Calculated properties

Crystal  Space group  Case  Method  Remark  Result
Ge3Sb4  P31c  -  PBEsol  without LO-TO splitting  highest optical phonon frequency at Γ 208 1/cm
Hf4Ni7Ge6  Im-3m  -  PET-OMat-S (machine-learned potential)  -  bulk elastic modulus 160 GPa
rubidium hexafluorostannate(IV) (Rb2SnF6)  P-3m1  -  HSE03  -  theoretical band gap Eg 7.13 eV
VCoNiSi  I-4m2  under 16 GPa  PBE  -  mean atomic volume 10.7 Å³ per atom